Computed values

Task: estimate the PET-OMat-S (machine-learned potential) result for Nb3Pt5 (space group P4/mmm).
Answer: modulus of rigidity (Hill average) 94.48 GPa, Young's modulus E in the Hill approximation 247.3 GPa, C11 385.4 GPa, C12 86.87 GPa, C13 161.5 GPa and C33 353.9 GPa

Task: estimate the MGGAC result for Cu2Al3 (space group P-3m1) (+0.8% uniaxial deformation along [1-100]).
Answer: density of states within about 0.2 eV of the Fermi energy 0.207 states/eV per atom